Computed values

With r2SCAN, we obtain for Cs2TiMo3O12 (space group C2, monoclinic) a mean atomic volume of 19.9 Å³ per atom. With r2SCAN+rVV10, we obtain for Li5Sn2Bi (space group P4/mmm, tetragonal) a mean atomic volume of 19.4 Å³ per atom.